Simulation summary

crystal, space group, theory, states at the Fermi level [per eV per atom]
Ni5Rh2Pd2, P-1, r²SCAN, 1.02
Y2RuPdAl4, Amm2, r²SCAN, 0.59
Y2Pd12Sn7, P-3, r²SCAN, 0.32
GdCo4B4, P42/nmc, r²SCAN, 0.29
Ir2PdAl8, Immm, r²SCAN, 0.23
LaTaSi3, P63/mmc, r²SCAN, 0.48
La3PtIn3Ge2, P-62m, r²SCAN, 0.46
ZrCo2Ga3, P6/mmm, r²SCAN, 0.34
Ag2AuAsSe4, I-4, r2SCAN+rVV10, 0.015
FeCoB2, Pmn21, r²SCAN, 0.45
ScCu5Zn7, Imm2, r²SCAN, 0.41
Mg5Cu6Zn, Immm, r²SCAN, 0.26
Ti5Sn2As2, Cmce, r²SCAN, 0.41
NbRhGa, P-62m, r²SCAN, 0.51
Nb2CuSn, P4/mmm, r²SCAN, 0.42
HfNbTe4, C2/m, r2SCAN+rVV10, 0.52